DFT results

We ran r2SCAN ΔSCF on r2SCAN+rVV10 geometries on a surface Al atom (bonded to 5 O; 1.4 Å below the adsorbate-free surface's top heavy atom) beside intact adsorbed BCl3 on (0001)-oriented α-Al2O3 with its surface hydroxylated to 15.3 bridging OH per nm² (surface coverage 0.73 nm⁻²) (remark: its lab check passed, but had no case like this; its calibration, in a metal, may not carry over; a bond of the surface opens) and found that its Al 2p3/2 BE (vs. E_vac of the adsorbate-free surface, one-point calibration to experiment) is 78.00 eV.

When a surface Al atom (bonded to 6 Ru and 4 Al, and to Cl of the adsorbate; 0.1 Å below the adsorbate-free surface's top heavy atom; one of 3 alike) beside reacted Si2Cl6 (split into Cl3Si2 (on Ru) and 3 × Cl (on Al and Ru)) on clean RuAl(110) slab (surface coverage 1.00 nm⁻²) is calculated with PBEsol ΔSCF on r2SCAN+rVV10 geometries (remark: its lab check passed, but had no case like this; its calibration, in a metal, may not carry over; other products may be lower), the Al 2p3/2 core-electron binding energy (CEBE) from E_F on a scale anchored to one measured line is 72.27 eV.

We ran r2SCAN ΔSCF on r2SCAN+rVV10 geometries on a surface Al atom (bonded to 6 Ni and 2 Al, and to F of the adsorbate; 0.1 Å above the adsorbate-free surface's top heavy atom) beside reacted hexafluorobutadiene (split into 2 × F (on Al) and C4F4 (on Al and Ni)) on clean NiAl(110) slab (surface coverage 1.08 nm⁻²) (remark: its lab check passed, but had no case like this; its calibration, in a metal, may not carry over; other products may be lower) and found that its Al 2p3/2 core-electron binding energy (CEBE) from E_F on a scale anchored to one measured line is 72.85 eV.

We ran r2SCAN ΔSCF on r2SCAN+rVV10 geometries on an Al atom (bonded to 3 Cl, and to O of the surface) of intact adsorbed AlCl3 on SiO2(0001) (α-quartz, 9.7 geminal silanols/nm²) (surface coverage 0.70 nm⁻²) (remark: its lab check passed, but had no case like this; its calibration, in a metal, may not carry over) and found that its Al 2p3/2 BE (vs. E_vac of the adsorbate-free surface, one-point calibration to experiment) is 80.85 eV.

We ran RPBE ΔSCF on r2SCAN+rVV10 geometries on a surface Al atom (bonded to 6 Al, and to N of the adsorbate; 0.6 Å above the adsorbate-free surface's top heavy atom) beside the adsorbed product of the step Hf(NMe2)4 → Hf(NMe2)3* + NMe2* on bare (111)-oriented aluminum surface (surface coverage 0.91 nm⁻²) (remark: its lab check passed, but had no case like this; the product may have lower forms) and found that its Al 2p3/2 core-electron binding energy (CEBE) from E_F on a scale anchored to one measured line is 72.81 eV and its ΔE_B(Al 2p3/2) relative to the substrate line is 0.16 eV.

When an Al atom (in CH3Al; bonded to C, and to 3 O of the surface) of the adsorbed product of the step O-H* + O-AlMe2* → (O)2AlMe* + CH4 (earlier: AlMe3 monomer binds at O-H and loses Me as CH4) on amorphous InGaZnO4 with 6.9 OH per nm² (coverage 0.86 per nm²) is calculated with PBEsol ΔSCF on r2SCAN+rVV10 geometries (remark: its lab check passed, but had no case like this; one small patch, and a learned potential made the glass; the surface is metastable, as it has a lower form; its calibration, in a metal, may not carry over; the product may have lower forms), the Al 2p3/2 BE (vs. E_vac of the adsorbate-free surface, one-point calibration to experiment) is 78.04 eV.

When a surface Al atom (bonded to 3 N, and to N of the adsorbate; 0.1 Å below the adsorbate-free surface's top heavy atom) beside intact adsorbed NF3 on bare AlN(10-10) (coverage 1.08 per nm²) is calculated with r2SCAN ΔSCF on r2SCAN+rVV10 geometries (remark: its lab check passed, but had no case like this; its calibration, in a metal, may not carry over; at best metastable, as a reacted form is lower), the Al 2p3/2 BE (vs. E_vac of the adsorbate-free surface, one-point calibration to experiment) is 78.32 eV.

We ran PBEsol ΔSCF on r2SCAN+rVV10 geometries on an Al atom (bonded to 3 C, and to O of the surface) of intact adsorbed AlEt3 on 4H-SiC(0001), with one OH on each top Si atom (coverage 1.02 per nm²) (remark: its lab check passed, but had no case like this; an idealized termination; its calibration, in a metal, may not carry over) and found that its Al 2p3/2 BE (vs. E_vac of the adsorbate-free surface, one-point calibration to experiment) is 76.90 eV.

When an Al atom (bonded to H and 3 Cl) of intact adsorbed AlCl3 on H:Si0.5Ge0.5(100)-(2×1) with both atoms of every dimer singly H-terminated (surface coverage 0.82 nm⁻²) is calculated with HSE06 ΔSCF on r2SCAN+rVV10 geometries (remark: its lab check passed, but had no case like this; one random arrangement of the alloy; its calibration, in a metal, may not carry over), the Al 2p3/2 BE (vs. E_vac of the adsorbate-free surface, one-point calibration to experiment) is 79.62 eV.